First-principles data

When Ir substituting for Cu in rhombohedral AgCu (R3̄m) (site fraction 1/16) is calculated with BEEF-vdW (remark: doubtful: it includes the strain energy of another functional's geometry), the substitutional energy is 0.6 eV.
We ran HSE06 on Ga substituting for In in monoclinic Cu₃In (C2/m) (site fraction 1/8) and found that its substitutional energy is -0.3 eV.
When Hg substituting for Cd in wurtzite cadmium(II) telluride (P6₃mc) (site fraction 1/18) is calculated with MS0 (remark: doubtful: it includes the strain energy of another functional's geometry), the substitutional energy is 0.5 eV.
When Ca substituting for In in 3R-silver indium oxide (site fraction 1/7) is calculated with r2SCAN, the substitutional energy is -1.5 eV.
We ran HSE06 on Fe substituting for Ga (site 4 of 6) in monoclinic Ga₆N₃As₂Sb (Cm) (site fraction 1/18) (remark: doubtful: it includes the strain energy of another functional's geometry) and found that its substitutional energy is -0.4 eV.
When W substituting for Zr in tetragonal YSc₂ZrSb₂ (I4mm) (site fraction 1/5) is calculated with r2SCAN+SOC, the substitutional energy is 3.3 eV.
We ran MACE-MPA-0 (machine-learned potential) on Ni substituting for Pt in tetragonal RuPt (P4/nmm) (site fraction 1/16) and found that its substitutional energy is 0.2 eV.
When W substituting for In in chalcopyrite AgInS2 (I-42d) (1 in 8) is calculated with PET-OMat-S (machine-learned potential), the substitutional energy is 2.5 eV.
We ran HSE06 on Ge substituting for Sc in wolframite-type scandium orthotantalate (site fraction 1/4) (remark: doubtful: it includes the strain energy of another functional's geometry) and found that its substitutional energy is 7.9 eV.
When Sb substituting for Ga in zinc-blende gallium(III) nitride (site fraction 1/16) is calculated with LDA (remark: doubtful: it includes the strain energy of another functional's geometry), the substitutional energy is 4.3 eV.
When Mo substituting for Zr in Zr4FeCo (I422) (1 in 16) is calculated with PET-OMat-S (machine-learned potential), the substitutional energy is 0.6 eV.
We ran WC on Ta substituting for Ti (site 2 of 3) in monoclinic lithium hexatitanate (C2/m) (site fraction 1/12) (remark: doubtful: it includes the strain energy of another functional's geometry) and found that its substitutional energy is 1.2 eV.
We ran PBEsol on Si substituting for Ga in Sr3Ir4Ga4 (I-42m) (1 in 12) and found that its substitutional energy is -0.8 eV.
We ran r2SCAN on Pb substituting for Ga (site 2 of 2) in monoclinic gallium sesquisulfide (Cc) (site fraction 1/12) and found that its substitutional energy is 2.2 eV.
When Si substituting for Bi in monoclinic ScBi₂AlO₆ (P2₁/c) (site fraction 1/8) is calculated with HSE06 (remark: doubtful: it includes the strain energy of another functional's geometry), the substitutional energy is -2.8 eV.
When H substituting for O (site 1 of 2) in paramontroseite vanadium(IV) oxide (site fraction 1/16) is calculated with HSE06 (remark: doubtful: it includes the strain energy of another functional's geometry), the substitutional energy is 3.4 eV.
When Cl substituting for F (site 1 of 3) in monoclinic CuZnF₅ (C2/c) (site fraction 1/20) is calculated with PBEsol (remark: not the ground state; doubtful), the substitutional energy is 1.7 eV.
When In substituting for Cd (site 2 of 2) in triclinic MgCd₂Hg₄Te₇ (P1) (site fraction 1/4) is calculated with r2SCAN+SOC (remark: doubtful: it includes the strain energy of another functional's geometry), the substitutional energy is 0.7 eV.
When Ba substituting for Ca in CaY2ZrAs4 (P2/m) (1 in 4) is calculated with MACE-MPA-0 (machine-learned potential), the substitutional energy is 1.3 eV.
When Cd substituting for In in monoclinic MgCuInTe₃ (Cm) (site fraction 1/6) is calculated with LDA, the substitutional energy is 0.5 eV.
We ran PBEsol on vanadium substituting for Nb in tetragonal HfNb₂Mo (P4/mmm) (site fraction 1/16) and found that its substitutional energy is 0.2 eV.
When Bi substituting for Sn in orthorhombic ZrSnS₄ (Pmn2₁) (site fraction 1/4) is calculated with LDA (remark: doubtful: it includes the strain energy of another functional's geometry), the substitutional energy is 0.9 eV.
When I substituting for Se in tetragonal Ba₄BiSe₂ (I4₁/amd) (site fraction 1/8) is calculated with PBEsol, the substitutional energy is 1.0 eV.
We ran LDA on Ni substituting for Co in BaCoGa4 (Pmma) (1 in 4) (remark: doubtful: it includes the strain energy of another functional's geometry) and found that its substitutional energy is -0.2 eV.
We ran r2SCAN on P substituting for N (next to 3 Hf and 3 Sc) in rhombohedral Sc₅Hf₃N₈ (R3̄m) (site fraction 1/16) and found that its substitutional energy is 3.7 eV.
We ran r2SCAN-L on Br substituting for S (site 3 of 5) in monoclinic MgZn₇S₅Se₃ (Cm) (site fraction 1/10) (remark: doubtful: it includes the strain energy of another functional's geometry) and found that its substitutional energy is 2.0 eV.
We ran HSE06 on Cu substituting for Ag in tetragonal Ba₃MgAg₂ (P4/mmm) (site fraction 1/8) and found that its substitutional energy is 0.6 eV.
When Nb substituting for Ta (site 3 of 3) in VTaC2 (P3) (1 in 9) is calculated with optB88-vdW (remark: doubtful: it includes the strain energy of another functional's geometry), the substitutional energy is 0.2 eV.
When N substituting for O (3-fold site) in rhombohedral MgRh₂BiO₆ (R3) (site fraction 1/24) is calculated with SevenNet-0 (machine-learned potential), the substitutional energy is 3.2 eV.
We ran vdW-DF-cx on Cd substituting for Bi in orthorhombic BiInS₃ (Pnma) (site fraction 1/8) (remark: doubtful: it includes the strain energy of another functional's geometry) and found that its substitutional energy is 1.2 eV.
We ran r2SCAN+D3(BJ) on Sb substituting for Te in AgCd2AlTe4 (I-42m) (1 in 16) (remark: doubtful: it includes the strain energy of another functional's geometry) and found that its substitutional energy is 1.7 eV.
We ran vdW-DF-C09 on Co substituting for Rh in cubic LiZrRhSn (F4̄3m) (site fraction 1/8) (remark: doubtful: it includes the strain energy of another functional's geometry) and found that its substitutional energy is 1.1 eV.